When a defect pair of silicon at the zirconium position and tantalum at the zirconium position in baddeleyite (zirconia) (in the q = +1 charge state) is calculated with r²SCAN, the atoms-in-molecules (AIM) charge of one zirconium atom 4.5 Å from the defect's center is 2.66 e and the atoms-in-molecules (AIM) charge of one zirconium atom 4.7 Å from the defect's center is 2.67 e. We ran HSE06-D3(BJ)//r²SCAN+rVV10 on a neutral B atom on Al's site in bare AlN(10-10) (1.23 nm² surface cell) (remark: r2SCAN+rVV10 missed its lab check) and found that its surface segregation energy from the 6th atomic layer, negative if favorable is -2.30 eV, its E_seg (layer 6 → layer 2), negative if favorable is -0.54 eV, its segregation energy from the 6th to the 3rd atomic layer, negative if favorable is -0.12 eV and its E_seg, 6th → 4th layer (negative if favorable) is -0.12 eV. We ran r²SCAN with semicore states on an In atom (bonded to 5 O at 2.10 to 2.19 Å) in amorphous phase of In-Ga-Zn-O with 2:1:3 cation stoichiometry (pristine, quenched model 7) (remark: such values missed their lab check, which had only other elements; a learned potential made the glass) and found that its nuclear quadrupole interaction constant C_Q(¹¹⁵In) is 275 MHz. When Gd on Bi's site in BiSbTe3 (P2/m) (an ordered alloy) is calculated with DD-RSH-CAM (remark: this method missed its lab check), the single stable charge state of the dopant is 0.00 e. When Cr on Ga's site in zinc-blende GaAs (F-43m) (neutral, 3 unpaired electrons) is calculated with PBEsol (remark: rough, as its electronic state depends on the k-points), the minimum principal value of the onsite force-constant tensor Φ_ii of the chromium atom is 10.3 eV/Å², the on-site IFC of Cr (intermediate axis) is 10.3 eV/Å² and the maximum principal value of the onsite force-constant tensor Φ_ii of the chromium atom is 11.0 eV/Å². When an ordered monolayer of the sulfonic acid C12H26O3S (R-SO3H → RSO3* + ½ H2, R = dodecyl) on bare Ir(111) (3.93 molecules per nm², 1 per cell) is calculated with BEEF-vdW on rev-vdW-DF2 geometries (remark: not checked against measurements), the work function of the bare surface is 5.71 eV. We ran r²SCAN on HSE06 geometries on a defect pair of zirconium at the silicon position and copper at an interstitial site in α-quartz silica (No. 154) (charge +2, spin 1/2, about C1 symmetry, nucleus: O with 1 Si at 1.66 Å, 1 Cu at 1.88 Å and 1 Zr at 2.06 Å, 1.88 Å from the atom with the most spin) and found that its ¹⁷O nuclear quadrupole coupling e²Qq/h is 4.36 MHz and its integrated spin magnetization in the atom's Voronoi volume is 0.087 electrons. We ran PBEsol ΔSCF on r²SCAN+rVV10 geometries on a surface O atom (bonded to 3 Ru, and to Nb of the adsorbate; 0.1 Å above the adsorbate-free surface's top heavy atom) beside intact adsorbed NbCl5 on Ru(0001), with a quarter layer of O in hcp hollows (2×2) (coverage 0.99 per nm²) (remark: its lab check passed, but had no case like this) and found that its E_B(O 1s) (E_F = 0, calibrated to one experimental line) is 531.23 eV.